Simulation summary

Compound & Symmetry & Case & Functional & Remark & Specific surface energy [J m-2] \\
\hline
Sr$_{10}$Ca$_{2}$Ga$_{4}$Al$_{10}$O$_{32}$Te(310) surface & #82 & - & r2SCAN meta-GGA & - & 1.05 \\
GdBi17Te17Se18S & P1 & (11-2) surface & r2SCAN+rVV10 & - & 0.35 \\
TiVN$_{2}$(10-14) surface & #166 & - & DFT (PBEsol) & - & 1.25 \\
cobalt gallate(001) surface & #74 & - & r2SCAN meta-GGA & may be polar & 1.48 \\
SrSc$_{6}$Hf$_{7}$N$_{14}$(10-11) surface & #148 & - & r2SCAN meta-GGA & - & 1.73 \\
InGa2S4 & P1 & (001) surface & r2SCAN+rVV10 & may be polar & 0.57 \\
NiPt$_{3}$Sn$_{4}$(01-11) surface & #164 & no spin & DFT (PBEsol) & - & 1.34 \\
Rh$_{2}$PtGe$_{3}$(011) surface & #62 & - & r2SCAN meta-GGA & - & 1.37 \\
TaMo$_{3}$N$_{6}$(20-23) surface & #193 & - & r2SCAN meta-GGA & - & 2.20 \\
CaLa3Sb4S12 & P1 & (31-2) surface & r2SCAN meta-GGA & perhaps lowered by a distortion & 0.37 \\
Ti$_{4}$Tc$_{4}$Si$_{7}$(211) surface & #139 & - & r2SCAN meta-GGA & - & 1.93 \\
CuMg2GaSe4 & I-42m & (102) surface & r2SCAN meta-GGA & - & 0.50 \\